Computed values

PBE+D3(BJ) run on InGaNAs [I212121] finished: ΔEf = -0.09 eV/atom
r2SCAN+rVV10 run on Ba₂Bi₂Se₅ [P3̄m1, trigonal] (remark: doubtful: it includes the strain energy of another functional's geometry) finished: ΔEf = -1.22 eV/atom
r2SCAN meta-GGA run on CuAuRe₂O₈ [I4̄, tetragonal] (remark: doubtful: it includes the strain energy of another functional's geometry) finished: ΔEf = -1.14 eV/atom
DFT (PBEsol) run on LiAuTa₂O₆ [R3, rhombohedral] finished: ΔEf = -2.23 eV/atom
r2SCAN meta-GGA run on Li₂ScBiS₄ [C2/m, monoclinic] finished: ΔEf = -1.43 eV/atom
r2SCAN meta-GGA run on Cd2SnS3 [P-3m1] finished: ΔEf = -0.63 eV/atom
PET-OMat-S (machine-learned potential) run on CoRuGeSi [P4mm] finished: ΔEf = -0.19 eV/atom
r2SCAN meta-GGA run on Zn₄SSe₂Te [P3m1, trigonal] finished: ΔEf = -0.77 eV/atom
r2SCAN+rVV10 run on FeSe (iron monoselenide) [Fm3̄m, cubic] (remark: not the ground state; doubtful: it includes the strain energy of another functional's geometry) finished: ΔEf = -0.02 eV/atom [observed: FeSe (P4/nmm): formation enthalpy = -75.3 kJ/mol (298 K)]
TPSS run on Zr₂CO [P6₃/mmc, hexagonal] (remark: doubtful: it includes the strain energy of another functional's geometry) finished: ΔEf = -1.88 eV/atom
PBE+D2 run on Sr2ZrTiO6 [P4/mcc] (remark: doubtful: it includes the strain energy of another functional's geometry) finished: ΔEf = -3.35 eV/atom
DFT-LDA run on BiAl3O6 [Cm] (remark: doubtful: it includes the strain energy of another functional's geometry) finished: ΔEf = -2.63 eV/atom
DFT (PBEsol) run on Hg₄SeTe₃ [R3m, rhombohedral] finished: ΔEf = -0.15 eV/atom
DFT-LDA run on MoVTe₄ [P6̄m2, hexagonal] (remark: doubtful: it includes the strain energy of another functional's geometry) finished: ΔEf = -0.29 eV/atom
rev-vdW-DF2 run on ZrTiPtSe₆ [R3, rhombohedral] finished: ΔEf = -0.90 eV/atom
PW91 run on In3Ga5N8 [Pm] finished: ΔEf = -0.41 eV/atom